DFT results

[ωB97X-D3(BJ)] gaseous SiI4⁺, doublet, rearranged, cation of: silicon tetraiodide: zero-point energy = 0.117 eV, lowest harmonic wavenumber = 52 cm-1, highest harmonic wavenumber = 505 cm-1
[harmonic transition-state theory on rev-vdW-DF2] N2(ads) → 2 N(ads) on mixed-terminated (Al/Ir) IrAl(110) (remark: this method missed its lab check on barriers; a much lower path may exist): log10 of the forward rate constant in s⁻¹ (200 °C) = -18.2, log10 of the forward rate constant in s⁻¹ (300 °C) = -13.0, log10 of the forward rate constant in s⁻¹ (400 °C) = -9.3, log10 of the backward rate constant in s⁻¹ (300 °C, per site at unit coverages) = -6.1, log10 of the reaction probability per collision from the gas (300 °C) = -23.7
[ωB97M-V/SMD//B3LYP-D4] Si-O bond-breaking reaction in wet etching of borosilicate glass (modeled as a SiF3-OB(OH)2 cluster) by aqueous H3PO4, 1 M etchant, 3 more waters treated explicitly, associative channel (remark: this method missed its lab check; in ωB97M-V/SMD it lies below a neighboring minimum, so is no barrier from that side): Gibbs energy of the first transition state relative to the separated reactants (Si-O forms, 25 °C) = 27.2 kJ/mol, Gibbs energy of the third transition state relative to the separated reactants (H transfer, 25 °C) = 9.1 kJ/mol, Gibbs energy of the fourth transition state relative to the separated reactants (H transfer, 25 °C) = 21.0 kJ/mol, Gibbs energy of the fifth transition state relative to the separated reactants (Si-O breaks and H transfer, 25 °C) = 24.2 kJ/mol
[r2SCAN+rVV10] H/Si(001)-(2×1), band of the bend of SiH bonded to three Si (4 modes per cell) at the reacting site after the step H* + H* → H2(g) (with one atom from each of two neighbouring top atoms that aren't dimerised (SiH-H and SiH-H); each site atom also has an outer H), 2.4 nm² surface cell (remark: not checked against measurements; this method's intensities are noisy on Si and Ge, and weak ones by twofold or more; the product may have lower forms): infrared intensity (per cell, field normal to the surface) = 0.7 km/mol
[scalar-relativistic MP2] Zn–Cs pair (neutral atoms, isolated), lowest-lying state found, central collision (b = 0), energy in the centre-of-mass frame (remark: not checked against measurements): distance of closest approach (at 1 eV) = 2.750 Å, distance of closest approach (at 3 eV) = 2.273 Å, distance of closest approach (at 10 eV) = 1.798 Å, distance of closest approach (at 30 eV) = 1.457 Å, distance of closest approach (at 100 eV) = 1.136 Å, distance of closest approach (at 300 eV) = 0.891 Å
[LAK on r2SCAN geometries] ZnO (space group P63mc) with 1.39% Sb occupancy of the Zn sites (5.9×10²⁰ Sb atoms per cm³), neutral dopant in a 3m configuration, repeated periodically, cell clamped at the dopant-free r2SCAN lattice, SO coupling ignored (remark: the same calculation in HSE06 missed its lab check; another form is close in energy, and other methods may prefer it): calculated change in the band gap (undoped host with as many electrons in jellium) = -0.004 eV, rise of the absorption edge (undoped host with as many electrons in jellium) = 0.920 eV, optical effective mass (undoped host with as many electrons in jellium) = 0.398 m_e, unscreened plasma energy (undoped host with as many electrons in jellium) = 1.43 eV
[RPBE//r2SCAN+rVV10] pristine Co(0001), reaction CoCp2 → C10H9Co* + H* (by C-H scission; CoCp2 = bis(cyclopentadienyl)cobalt), surface cell area 0.84 nm² (remark: not checked against measurements): reaction energy (from the separated reactants to the adsorbed products) = -0.16 eV
[r2SCAN+rVV10] SiMe3(NHSiMe3) adsorbed on hydroxylated rutile SnO2(110), with 4.7 terminal OH and 4.7 bridging OH per nm², molecularly adsorbed at 0.78 per nm² (remark: not checked against measurements; depends on the slab's thickness): adsorption energy (negative if bound) = -0.81 eV
[PBEsol] interstitial C at the Σ3 (111)[1-10] symmetric tilt grain boundary in CsCl-type NiAl, 1.76 solute atoms per nm² (remark: not checked against measurements): segregation energy from the same sort of site in bulk NiAl (negative if bound) (most stable site) = -1.21 eV
[optB88-vdW//rev-vdW-DF2] reaction Ti(CH3CH(CH3)O)2* + H* → Ti(CH3CH(CH3)O)* + CH3CH(CH3)OH* on N/Ti-terminated TiN(100) (remark: this method puts whole depositions too far uphill): reaction energy (each species adsorbed separately) = 2.21 eV
[PBEsol ΔSCF on r2SCAN+rVV10 geometries] hydroxylated monoclinic HfO2(-111), with 2.3 terminal OH and 2.3 bridging OH per nm², surface Hf atom (bonded to 6 O and H; 1.6 Å below the adsorbate-free surface's top heavy atom) beside the adsorbed product of the step O-Hf(NEtMe)3* → O-HfH(NEtMe)2* + MeN=CHMe (earlier: Hf(NEtMe)4 binds at O-H and loses NEtMe as HNEtMe), coverage 0.76 per nm² (remark: its lab check passed, but had no case like this; its calibration, in a metal, may not carry over; the product may have lower forms; less sure for a transition metal in a compound): core-level Hf 4f7/2 binding energy (from the vacuum level of the adsorbate-free surface, calibrated to one measured line) = 20.92 eV
[r2SCAN on HSE06 geometries] rutile (TiO2), Ti-site W, charge +1, spin 1/2, about D2h symmetry, nucleus: O with 2 Ti at 1.96 to 2.00 Å and 1 W at 1.98 Å, 1.98 Å from the atom with the most spin, mean of 4 alike (remark: in a test radical the isotropic part was over 25% off the all-electron value): isotropic ¹⁷O hyperfine coupling a = -0.55 MHz, axial ¹⁷O hyperfine coupling b (A∥ = a + 2b) = -5.04 MHz
[scalar-relativistic ωB97M-V] In–Bi pair (neutral atoms, isolated), lowest electronic state found, classical scattering, repulsive part of the potential, vs. center-of-mass energy (remark: not checked against measurements): momentum-transfer cross section (at 100 eV) = 5.89 Å², momentum-transfer cross section (at 300 eV) = 3.93 Å², momentum-transfer cross section (at 1000 eV) = 2.30 Å², momentum-transfer cross section (at 3000 eV) = 1.28 Å²
[RPBE ΔSCF on r2SCAN+rVV10 geometries] bare Ru(0001), C atom (bonded to H and 2 C, and to Ru of the surface) of intact adsorbed (benzene)(1,3-cyclohexadiene)ruthenium, coverage 0.99 per nm² (remark: not checked against measurements; partly dissociated, with a bond stretched by over 18%; at best metastable, as a reacted form is lower): core-level C 1s binding-energy shift (relative to C bonded to H, 2 C and Ru in gaseous Ru(C6H6)(chd), 1.42, 1.42 and 2.21 Å from its heavy neighbours, after adding the adsorbate-free surface's work function) = -1.70 eV
[HSE06 (relaxed in HSE06)] interstitial O in amorphous In-Ga-Zn oxide (In:Ga:Zn = 4:1:1), at a site where it rests at charge 0 as a peroxide ion, with O bonded to Ga at 1.94 Å, Zn at 2.11 Å, In at 2.47 Å, and O bonded to In at 2.25 Å, In at 2.29 Å (remark: a learned potential made the glass; not checked against measurements, and a related check on crystals missed; one site in one model): effective correlation energy U = 0.17 eV
[r2SCAN+rVV10] Ce-doped polar orthorhombic HfO2 (Pca2₁) with Ce on 6.25% of cation sites, biaxially strained (+3%) (111) film, one Hf30Ce2O64 special quasi-random supercell, monodomain state, direction 1 the long axis and direction 3 the polar axis, with P measured from fluorite (remark: not checked against measurements): elastic constant C11 = 230 GPa, elastic constant C22 = 366 GPa, elastic constant C33 = 364 GPa, elastic constant C23 = 103 GPa, elastic constant C13 = 49 GPa, elastic constant C12 = 74 GPa
[r2SCAN + T-matrix and Boltzmann transport] GaSb, Sb-site Te, q = +1, defect density 1×10²⁰ cm⁻³, without phonon-carrier scattering (remark: this method missed its lab check on dopants that give free carriers): lattice thermal conductivity at 300 K (with only the defect's mass change) = 36.2 W/(m K)
[ωB97X-D3(BJ)] transition state of the gas-phase reaction RuCp2 + SiH(OSiH3)3 → RuHCp + Si(OSiH3)3(cyclo[CHCHCHCHCH]), singlet path, step 1 of 2; second reactant: a molecular model of a hydride; surface modeled: silica: magnitude of the imaginary frequency = 147 cm-1, Ru-Si distance (additional bond between the two reactants) = 2.96 Å, Ru-Si Mayer bond order (additional bond between the two reactants) = 0.20, total Hirshfeld charge on the first reactant's atoms = 0.10 e
[r2SCAN+rVV10] (001)-oriented polar orthorhombic Hf0.5Zr0.5O2 (space group Pca2_1) between short-circuited (110)-oriented tungsten electrodes, 8 cation planes thick, ordered alloy, bcc W strained to fit the film, abrupt single-domain model, polarization counted from cubic fluorite, with 1/2 O removed and 1/2 N added for each outermost cation at its top interface, polarized away from the top interface, planes counted from the interface that the polarization points away from (remark: not checked against measurements): mean cation Bader charge in cation plane 7 = 2.66 e, mean cation Bader charge in cation plane 8 = 2.29 e
[r2SCAN+rVV10] otherwise Cl-covered Si(001)-2×1 with rebonded SB steps, reaction CH3* + H* → CH4(g) (recombinative desorption) at two neighbouring rebonded atoms at a step's foot (Ge-CH3 and Ge-H), 4.73 nm² cell: zero-point correction to the activation barrier = -0.11 eV
[rev-vdW-DF2] reaction MoH2Cp2(g) + 4 CH3OH(g) → Mo(s) + 5 C2H4(g) + 4 HCHO(g) (remark: this method missed its lab check, putting depositions too far uphill): electronic reaction energy = 4.64 eV, reaction free energy with each gas at 1 bar (200 °C) = 1.00 eV, reaction free energy with each gas at 1 bar (300 °C) = 0.34 eV, reaction free energy with each gas at 1 bar (400 °C) = -0.32 eV
[r2SCAN+rVV10] a-Na2Si2O5, reaction Si-O + H2O → Si-OH + H-O of one molecule with one Si-O bond, for cleavage of an individual 1.57 Å Si–O bond chosen for a low-lying transition state, target Si bearing 4 O, departing O shared by 1 Si and 3 Na at 92°, 100° and 147° to that bond (remark: barely checked against measurements; a learned potential made the glass; other bonds change too; probably about 0.2 eV too low, to judge by coupled cluster on molecules; the search is unsure in glasses with a metal; includes the molecule's move from another atom, where it may react more easily; the attacked bond doesn't fully break): activation barrier (from the molecule's lowest state beside the bond) = 0.71 eV
[r2SCAN] Ta2AlC [P63/mmc], H trapped at a vacancy of Ta (remark: not checked against measurements): log10 of the vacancies per host atom needed to trap half of the H (100 °C) = -5.6, log10 of the vacancies per host atom needed to trap half of the H (400 °C) = -3.3, log10 of the vacancies per host atom needed to trap half of the H (800 °C) = -2.1
[scalar-relativistic Hartree-Fock] Ca–Au pair (neutral atoms, isolated), lowest electronic state found, classical scattering, repulsive part of the potential, vs. center-of-mass energy (remark: not checked against measurements): momentum-transfer cross section (at 100 eV) = 4.50 Å², momentum-transfer cross section (at 300 eV) = 2.79 Å², momentum-transfer cross section (at 1000 eV) = 1.55 Å², momentum-transfer cross section (at 3000 eV) = 0.813 Å²